Sc2Sb3Te [P4mm], (111) surface; r²SCAN; surface energy per unit area: 0.40 J/m^2
tetragonal Al3Ga6Cu4Ni2(110) surface [#123], no spin; r²SCAN; surface energy per unit area: 1.16 J/m^2
cubic BiMg23Sr6(100) surface [#225]; r²SCAN; surface energy per unit area: 0.61 J/m^2
tetragonal Ga2MgGeP4(110) surface [#121]; r²SCAN; surface energy per unit area: 0.86 J/m^2
fluorite titanium dioxide(331) surface [#225]; r²SCAN (remark: perhaps lowered by a distortion); surface energy per unit area: 0.68 J/m^2 [experiment: TiO2 (rutile, P42/mnm): mean surface energy 2.2 J/m² (anhydrous surface)]
Tm5Mg2S8 [Immm], (110) surface; r²SCAN; surface energy per unit area: 0.64 J/m^2
Hf2Ni [I4/mcm], (112) surface, no spin; r²SCAN; surface energy per unit area: 2.13 J/m^2
rhombohedral Mg3K6As4S13(10-10) surface [#161]; r²SCAN (remark: may be polar); surface energy per unit area: 0.43 J/m^2
niobium gallium carbide MAX phase(10-10) surface [#194]; r²SCAN; surface energy per unit area: 2.01 J/m^2
GeO2 [P2/m], (101) surface; r²SCAN; surface energy per unit area: 1.05 J/m^2
cubic Al12Ga12Os7(100) surface [#200]; r²SCAN; surface energy per unit area: 1.43 J/m^2
LuZrPd6 [Fm-3m], (111) surface; r²SCAN; surface energy per unit area: 1.77 J/m^2
hexagonal NiLa2P2(10-13) surface [#194], no spin; r²SCAN; surface energy per unit area: 1.07 J/m^2
triclinic ordered Cs2Te1.5S1.5(100) surface [#1]; r2SCAN+rVV10; surface energy per unit area: 0.27 J/m^2
orthorhombic LaOSe(100) surface [#64]; r²SCAN (remark: may be polar); surface energy per unit area: 1.54 J/m^2
tetragonal Mo4VGeB2(105) surface [#140]; r²SCAN; surface energy per unit area: 2.90 J/m^2
orthorhombic Al5Sb3Te3(121) surface [#25]; r2SCAN+rVV10; surface energy per unit area: 0.68 J/m^2
trigonal PtPdMgBaO6(10-13) surface [#162]; r²SCAN (remark: may be polar); surface energy per unit area: 1.32 J/m^2
Mo2P [P21/m], (100) surface; r²SCAN; surface energy per unit area: 2.22 J/m^2
MgHg2 [I4/mmm], (211) surface; GGA-PBEsol; surface energy per unit area: 0.59 J/m^2
rhombohedral TlNi2Fe6LaSb24(10-11) surface [#148], no spin; r²SCAN (remark: may be polar); surface energy per unit area: 0.82 J/m^2
Sr3Sc2Si3O12 [Ia-3d], (211) surface; r²SCAN (remark: may be polar); surface energy per unit area: 1.77 J/m^2
orthorhombic Sn2HfSe4(110) surface [#55]; r2SCAN+rVV10; surface energy per unit area: 0.18 J/m^2
hexagonal ThSi2 (thorium disilicide) [#191], (10-10) face; r²SCAN; surface energy per unit area: 0.98 J/m^2